Calculated properties

Within r²SCAN, Ti₂WAl (P4/mmm) is found to have a volume-normalized absorption cross section of a small nanosphere in water (400–700 nm) of 11 μm²/μm³ and a volume-normalized absorption cross section of a small nanosphere in water (700–1350 nm) of 4.1 μm²/μm³.
Within r²SCAN, BaCoAl4 (Pmma) is found to have a volume-normalized absorption cross section of a small nanosphere in water (400–700 nm) of 13 μm²/μm³ and a volume-normalized absorption cross section of a small nanosphere in water (700–1350 nm) of 5.7 μm²/μm³.
HfZrPdAu (P4mm) was studied in r²SCAN, where its volume-normalized absorption cross section of a small nanosphere in water (400–700 nm) equals 13 μm²/μm³ and its volume-normalized absorption cross section of a small nanosphere in water (700–1350 nm) equals 5.6 μm²/μm³.
Within r²SCAN, Sc₃GaC (Pm3̄m) is found to have a volume-normalized absorption cross section of a small nanosphere in water (400–700 nm) of 9.8 μm²/μm³ and a volume-normalized absorption cross section of a small nanosphere in water (700–1350 nm) of 4.1 μm²/μm³.
Within r²SCAN, Ir3CuGa4 (I4/mmm) is found to have a volume-normalized absorption cross section of a small nanosphere in water (400–700 nm) of 14 μm²/μm³ and a volume-normalized absorption cross section of a small nanosphere in water (700–1350 nm) of 4.5 μm²/μm³.
V₆CrNi (Cmmm) was studied in r²SCAN, where its volume-normalized absorption cross section of a small nanosphere in water (400–700 nm) equals 11 μm²/μm³ and its volume-normalized absorption cross section of a small nanosphere in water (700–1350 nm) equals 3.4 μm²/μm³.
Within r²SCAN, Nb₂RhPt₆ (C2/m) is found to have a volume-normalized absorption cross section of a small nanosphere in water (400–700 nm) of 8.2 μm²/μm³ and a volume-normalized absorption cross section of a small nanosphere in water (700–1350 nm) of 2.9 μm²/μm³.
IrCu2Al4 (Cmmm) was studied in r²SCAN, where its volume-normalized absorption cross section of a small nanosphere in water (400–700 nm) equals 11 μm²/μm³ and its volume-normalized absorption cross section of a small nanosphere in water (700–1350 nm) equals 7.3 μm²/μm³.
Within r²SCAN, MgPd₂In₃ (Cmcm) is found to have a volume-normalized absorption cross section of a small nanosphere in water (400–700 nm) of 18 μm²/μm³ and a volume-normalized absorption cross section of a small nanosphere in water (700–1350 nm) of 3.9 μm²/μm³.
Within r²SCAN, Mg₂RhSi₂ (P4/mbm) is found to have a volume-normalized absorption cross section of a small nanosphere in water (400–700 nm) of 12 μm²/μm³ and a volume-normalized absorption cross section of a small nanosphere in water (700–1350 nm) of 4.6 μm²/μm³.
Within r²SCAN, SrInGa2 (Pnma) is found to have a volume-normalized absorption cross section of a small nanosphere in water (400–700 nm) of 12 μm²/μm³ and a volume-normalized absorption cross section of a small nanosphere in water (700–1350 nm) of 4.4 μm²/μm³.
RhIrCuGa (F4̄3m) was studied in r²SCAN, where its volume-normalized absorption cross section of a small nanosphere in water (400–700 nm) equals 17 μm²/μm³ and its volume-normalized absorption cross section of a small nanosphere in water (700–1350 nm) equals 6.7 μm²/μm³.
Within r²SCAN, YPt₂Ge₂ (C2/m) is found to have a volume-normalized absorption cross section of a small nanosphere in water (400–700 nm) of 18 μm²/μm³ and a volume-normalized absorption cross section of a small nanosphere in water (700–1350 nm) of 5.8 μm²/μm³.
Within r²SCAN+rVV10, La₆Si₂SbTe₃ (C2/m) is found to have a volume-normalized absorption cross section of a small nanosphere in water (400–700 nm) of 12 μm²/μm³ and a volume-normalized absorption cross section of a small nanosphere in water (700–1350 nm) of 5.7 μm²/μm³.
RuPdGaAl (Pmmm) was studied in r²SCAN, where its volume-normalized absorption cross section of a small nanosphere in water (400–700 nm) equals 17 μm²/μm³ and its volume-normalized absorption cross section of a small nanosphere in water (700–1350 nm) equals 6.4 μm²/μm³.
NiCrCl₆ (P3̄1m) was studied in r²SCAN+U+rVV10, where its volume-normalized absorption cross section of a small nanosphere in water (400–700 nm) equals 2.8 μm²/μm³ and its volume-normalized absorption cross section of a small nanosphere in water (700–1350 nm) equals 5.3 μm²/μm³.